Calculated properties

AsB2P (space group R3m, #160), +2.4% biaxial strain in the (10-10) plane | DFT (PBEsol) | mean atomic volume 13 A^3/atom
AgCdAlTe3 (space group Cm) | DFT-LDA | conduction-band effective mass 0.07 m0
AlGaS3 (space group Cmc2_1, #36), -0.75% biaxial strain in the (010) plane | HSE06+D3 | calculated E_g (direct) 3.825 eV | strain energy 1.406 meV per atom | mean biaxial stress (tension positive) -1.446 GPa
CdMg2Zr (space group P4/mmm, #123) | HSE12+SOC | average DOS within approximately ±0.2 eV of the Fermi level 0.475 states/eV per atom | mean magnitude of the group velocity on the Fermi surface 5.757 10⁵ m/s
WOBr4 (tungsten(VI) oxytetrabromide) (space group I4, #79), -0.75% biaxial strain in the (001) plane | r2SCAN+rVV10 | strain energy 0.395 meV per atom | mean biaxial stress (tension positive) -0.238 GPa
Zr2RuSi3 (space group P63/mmc) | PBEsol+DMFT | maximum long-time d-shell magnetic moment in the paramagnetic phase 0.079 μ_B | largest equal-time local magnetic moment of any d shell 1.431 μ_B | ratio of the quasiparticle effective mass to the band mass 1.038
GeP2Pb (space group I-42d, #122) | PET-MAD-S 1.6 (machine-learned potential) | lowest zone-center optical phonon frequency (negative if imaginary) 38.20 1/cm
PdNiCuSn (space group Pmmm) | HSE06 hybrid DFT | average DOS within approximately ±0.2 eV of the Fermi level 0.312 states/eV per atom | mean magnitude of the group velocity on the Fermi surface 7.904 10⁵ m/s
F3NS (space group Pnma, #62) | rev-vdW-DF2 | hole conductivity effective mass (directional harmonic mean) 3.171 m0
Sr3LaRuZnO8 (space group Amm2), -0.8% biaxial strain in the (100) plane | HSE06 hybrid DFT | net magnetization 0.2 μB/atom
ordered GaOCl0.5Br0.5 (space group Pmm2, #25) | GW (G0W0 from HSE06) | calculated E_gap 5.5 eV
MoN6TaW4 (space group P-6m2, #187), -1.5% biaxial strain in the (11-20) plane | PET-MAD-S 1.6 (machine-learned potential) | mean atomic volume 10 A^3/atom
Co4MnNi4 (space group I4/mmm, #139) | r2SCAN meta-GGA | lowest zone-center optical phonon frequency (negative if imaginary) 160.2 1/cm
Cs2I5Sc (space group P4/mmm, #123), -0.75% uniaxial strain along [001] | HSE06 hybrid DFT (remark: doubtful) | conduction-band effective mass 2.28 m0
AlCrF6 (space group Fm-3m, #225) | PBEsol+DMFT | maximum long-time d-shell magnetic moment in the paramagnetic phase 2.939 μ_B | largest equal-time local magnetic moment of any d shell 3.020 μ_B
Nb5Te2 (space group I4/mmm), +1% biaxial strain in the (001) plane | vdW-DF-cx | average DOS within approximately ±0.2 eV of the Fermi level 0.850 states/eV per atom
C4Hf5MoN2 (space group C2/m, #12), on the lattice of Hf5ZrC4N2 | DFT (PBEsol) | calculated E_gap 0.0 eV
Cs2F6Pb (space group Fm-3m, #225), on the lattice of Cs2SnF6 | G0W0+BSE | binding energy of the lowest zero-momentum exciton 3.021 eV | first bright exciton energy E_X 5.642 eV | refractive index at 589 nm including excitonic effects 1.510
AuSc2Si3 (space group P-6m2, #187) | PET-MAD-S 1.6 (machine-learned potential) (remark: doubtful: it relaxed to a cell whose proportions differ from the given one's by over 8%) | lowest zone-center optical phonon frequency (negative if imaginary) 79.62 1/cm
ordered Ti0.5Zr0.5SeTe (space group C2/m, #12), on the lattice of HfZrSe2Te2 | HSE06+D3(BJ) | calculated E_gap 0.0 eV
MgLa2CrO6 (space group R-3), -0.8% biaxial strain in the (0001) plane | DFT (PBEsol) | reflectance at 589 nm 18.69 % | real part of the complex refractive index at 589 nm 2.512 | extinction coefficient k at 589 nm 0.151 | real part of the complex refractive index at 193 nm 2.132 | extinction coefficient k at 193 nm 1.281
SnReSe4 (space group C2/m) | HSE06 hybrid DFT | calculated E_gap 0.0 eV
ordered In1.5Ga1.5NAs2 (space group P3m1, #156) | r2SCAN meta-GGA | modulus of rigidity (Hill average) 40.41 GPa | modulus of elasticity (Hill average) 103.8 GPa | second-order elastic constant C11 136.8 GPa | second-order elastic constant C12 52.02 GPa | second-order elastic constant C13 46.61 GPa | second-order elastic constant C33 160.6 GPa
C2W (space group R-3m, #166), on the lattice of WB2 | DFT (PBEsol) | average DOS within approximately ±0.2 eV of the Fermi level 0.342 states/eV per atom | mean magnitude of the group velocity on the Fermi surface 7.413 10⁵ m/s